Calculated properties

Calculations on KCaGd$_{2}$Y$_{3}$O$_{5}$Cl$_{6}$ (Cm) with DFT-HSE06 yield a magnetic moment per atom of 0.00 μB/atom.
Calculations on Bi7CoAl4O18 (P1) with r²SCAN+rVV10 yield a magnetic moment per atom of 0.00 μB/atom.
Calculations on Ta$_{3}$Ru$_{5}$ (Cmmm) with DFT-r2SCAN yield a magnetic moment per atom of 0.00 μB/atom.
Calculations on CaFeIn3O4 (C2/m) with DFT-r2SCAN (remark: the magnetic order is undecided) yield a magnetic moment per atom of 0.31 μB/atom.
Calculations on Nb3Ge5 (P-421m) with DFT-r2SCAN yield a magnetic moment per atom of 0.00 μB/atom.
Calculations on Sr$_{5}$VSb$_{4}$ (R3) with DFT-r2SCAN yield a magnetic moment per atom of 0.00 μB/atom.
With DFT-r2SCAN, we obtain for PdCuC (P3m1) a magnetic moment per atom of 0.00 μB/atom.
Calculations on NiGa$_{2}$ZrN$_{4}$ (R$\bar{3}$m) with DFT-r2SCAN yield a magnetic moment per atom of 0.00 μB/atom.
Calculations on NbPt$_{3}$ (I4/mmm) with DFT-r2SCAN yield a magnetic moment per atom of 0.00 μB/atom.
Calculations on Ag$_{3}$GaI$_{6}$ (C2) with DFT-r2SCAN yield a magnetic moment per atom of 0.00 μB/atom.
With DFT-r2SCAN, we obtain for Mg$_{5}$Ni$_{2}$RuO$_{8}$ (I4/mmm) a magnetic moment per atom of 0.00 μB/atom.
Calculations on Ti$_{4}$GaB$_{6}$ (P$\bar{6}$m2) with DFT-r2SCAN yield a magnetic moment per atom of 0.00 μB/atom.